Within GGA-PBEsol, MoW3Ta3 (R3m, No. 160) (remark: without LO-TO splitting) is found to have a highest optical phonon frequency at Γ of 224 cm⁻¹. ordered K0.6Na0.4I (Immm, No. 71) was studied in PET-OMAD-S (machine-learned potential) (remark: without LO-TO splitting), where its highest optical phonon frequency at Γ equals 137 cm⁻¹. Within Stillinger-Weber (force field), Zn4SSe2Te (R3m) (remark: without LO-TO splitting) is found to have a highest optical phonon frequency at Γ of 424 cm⁻¹. BiPtLa (P6_3mc, No. 186) was studied in GGA-PBEsol (remark: without LO-TO splitting), where its highest optical phonon frequency at Γ equals 146 cm⁻¹. Al2Rh2Sr (P4/nmm, No. 129) was studied in PET-OMat-S (machine-learned potential) (remark: without LO-TO splitting), where its highest optical phonon frequency at Γ equals 327 cm⁻¹. Within SevenNet-l3i5 (machine-learned potential), TaTi3C2N2 (R-3m, No. 166) (remark: without LO-TO splitting) is found to have a highest optical phonon frequency at Γ of 666 cm⁻¹. Nb5Ta8 (P-1, No. 2) was studied in MACE-MPA-0 (machine-learned potential) (remark: without LO-TO splitting), where its highest optical phonon frequency at Γ equals 180 cm⁻¹. Within PET-OMat-S (machine-learned potential), PdAu3Sn6 (P3m1) (remark: without LO-TO splitting) is found to have a highest optical phonon frequency at Γ of 152 cm⁻¹. ordered MgSn0.5Si0.5P2 (I-4, No. 82) was studied in MACE-MPA-0 (machine-learned potential) (remark: without LO-TO splitting), where its highest optical phonon frequency at Γ equals 408 cm⁻¹. Within GGA-PBEsol, HgNaCsTe2 (I-4m2, No. 119) (remark: without LO-TO splitting) is found to have a highest optical phonon frequency at Γ of 198 cm⁻¹. Within GGA-PBEsol, Ta2S3 (P2_1/m, No. 11) (remark: without LO-TO splitting) is found to have a highest optical phonon frequency at Γ of 414 cm⁻¹. Within PET-MAD-S 1.6 (machine-learned potential), TaIrAl (P-62m) (remark: without LO-TO splitting) is found to have a highest optical phonon frequency at Γ of 339 cm⁻¹.